Calculated properties

HSE06 predicts that a Si vacancy near the interface of SiO2 on Si(001) (model 3) (4.8 Å into the Si from interface 2, at a site bonded to 4 Si) (remark: one site in one model; a nearby site is lower; a lower state of another sort isn't counted; the defect moves or rebonds away from this site; not converged with the cell's size; this method missed its lab check) has a spacing of the (q/q−1) and (q+1/q) charge transition levels, U_eff = ε(q/q−1) − ε(q+1/q), at q = 0 of 0.46 eV.
HISS predicts that the O2 interstitial in amorphous InGaZnO4 with a low mass density of 5.53 g cm⁻³ (void-adjacent site where it sits as triplet O2 in charge state 0, neither O bonded to a metal) (remark: a learned potential made the glass; not checked against measurements, and a related check on crystals missed; one site in one model; includes a lasting rearrangement of the glass) has a correlation energy U of -0.01 eV.
TASK gives a C vacancy near the interface of SiO2 on 4H-SiC(1-100) (in 4H-SiC, 5.6 Å from interface 1, site coordinated by 4 Si) (remark: one site in one model; not converged with the cell's size; an unsure charge correction; the same calculation in HSE06 missed its lab check) a spacing of the (q/q−1) and (q+1/q) charge transition levels, U_eff = ε(q/q−1) − ε(q+1/q), at q = -1 of -1.07 eV, a spacing of the (q/q−1) and (q+1/q) charge transition levels, U_eff = ε(q/q−1) − ε(q+1/q), at q = -2 of 0.74 eV and a spacing of the (q/q−1) and (q+1/q) charge transition levels, U_eff = ε(q/q−1) − ε(q+1/q), at q = -3 of 0.21 eV.